First-principles data

When Fe substituting for In (next to 2 N) in In5NAs4 in Imm2 (1 in 15) is calculated with PBEsol (remark: doubtful: it relaxed to a cell whose proportions differ from the given one's by over 8%), the electronic DOS in a window of about ±0.4 eV centered on the Fermi energy is 0.209 states/eV per atom, the DOS spin polarization near E_F is -0.47 %, the net magnetic moment of the simulation cell (spin only) is 3.972 μ_B and the largest local spin magnetic moment μ_spin is 3.041 μ_B.
We ran PBEsol on tetragonal intermetallic Fe2Pt3Ni in P4/mmm and found that its average volume per atom is 13.2 Å³/atom.
When the (100) surface of MgY4In3 in I4/mmm (13.1 Å film) is calculated with HSE06, the electronic DOS in a window of about ±0.2 eV centered on the Fermi energy is 0.642 states/eV per atom.
We ran r2SCAN on a neutral V vacancy (site 2 of 7) in V13Pd3 in Amm2 (32-atom cell) and found that its max. displacement of host atoms is 0.086 Å.
When an Al_{Ge} center (6-fold site) in monoclinic hafnium germanide HfGe2 in C2/c (substituted fraction x = 1/20) is calculated with GAM, the electronic DOS in a window of about ±0.4 eV centered on the Fermi energy is 0.289 states/eV per atom.
When a (001)-oriented surface of monoclinic intermetallic TaPt3Ni in C2/c (4.4 Å thick) is calculated with HSE12s, the theoretical bandgap energy is 0.00 eV.
When an Ir_{Co} center in monoclinic cobalt chloride CoCl3 in C2/m (substituted fraction x = 1/8) is calculated with PBEsol (remark: doubtful: it includes the strain energy of another functional's geometry), the substitution energy is 0.63 eV.
We ran PET-OMAD-S (machine-learned potential) on orthorhombic intermetallic Pt5In in Cmmm and found that its formation energy per atom is -0.22 eV/atom.
When monoclinic Co4P4TeSe3 in Pc is calculated with PBEsol, the formation energy per atom is -0.52 eV/atom.
We ran HSE06 on a (101)-oriented surface of tetragonal calcium iron carbide CaFeC in P4/nmm (12.6 Å thick) and found that its theoretical bandgap energy is 0.00 eV.
When monoclinic silver gold aluminum antimonide Ag7AuAl2Sb in Cm is calculated with HSE06, the theoretical bandgap energy is 0.00 eV.
When a Rh_{i}^0 center in monoclinic intermetallic Sr2LaRh in Cm (36-atom host supercell) is calculated with r2SCAN, the electronic DOS in a window of about ±0.4 eV centered on the Fermi energy is 0.714 states/eV per atom.
We ran r²SCAN+SOC on the (010) surface of La5YSb6 in C2/m (20.4 Å film) (remark: doubtful: it includes the strain energy of another functional's geometry) and found that its surface formation energy is 1.01 J/m^2.
When a V_{Rh}^0 center (site 2 of 2) in orthorhombic intermetallic WMoRh2 in Pmm2 (32-atom host supercell) is calculated with r2SCAN, the electronic DOS in a window of about ±0.4 eV centered on the Fermi energy is 0.777 states/eV per atom.
We ran EV93 on an Ag_{Ir} center in tetragonal intermetallic Ti4MnIr in P4/mmm (substituted fraction x = 1/4) and found that its electronic DOS in a window of about ±0.4 eV centered on the Fermi energy is 1.161 states/eV per atom, its DOS spin polarization near E_F is -18.87 % and its largest local spin magnetic moment μ_spin is 0.965 μ_B.
We ran r2SCAN on the (110) surface of V2Pd3 in I4/mmm (7.6 Å film) (remark: doubtful) and found that its total magnetic moment per atom is 0.15 Bohr magnetons per atom.